Q: What does r2SCAN give for the MoN3Nb(001) surface (Cmcm)?
A: The surface energy is 1.37 J/m².

Q: What does r2SCAN give for the Dy3Ge13Rh4(211) surface (Pm-3n)?
A: The surface energy is 1.03 J/m².

Task: estimate the r2SCAN+rVV10 result for the (001) surface of InBF4 (Pnma).
Answer: surface energy 0.16 J/m²

Task: estimate the r2SCAN+rVV10 result for the (100) surface of Mg3HgTe4 (P-43m).
Answer: surface energy 0.55 J/m²

Q: What does r2SCAN give for the CaCu5O12V2(10-1) surface (P2)?
A: The surface energy is 0.73 J/m².

Task: estimate the r2SCAN result for the (20-23) surface of Ca6MnN5 (P63/mcm) (remark: may be polar).
Answer: surface energy 0.99 J/m²

Q: What does r2SCAN give for the (221) surface of ScHf3O6 (Cmm2)?
A: The surface energy is 1.59 J/m².

Q: What does r2SCAN give for the (10-11) surface of Ba3Ca4H12Cl2 (P-6)?
A: The surface energy is 0.50 J/m².